When La diffusion along the Rh(111)/Al-terminated α-Al₂O₃(0001) coincidence interface (3:1 surface unit cells, twist angle 30°, in-plane strain in Al₂O₃ of -2.2% and -2.2%) is calculated with PBEsol (remark: the same calculation in r2SCAN missed its lab check; an idealized interface; the cell's two interfaces act on each other across the thin layer), the energy of substitutional La relative to the lowest-energy La configuration there is 0.62 eV and the excess energy of the La_Rh–V_Rh defect complex over the most favorable La state there is 0.00 eV.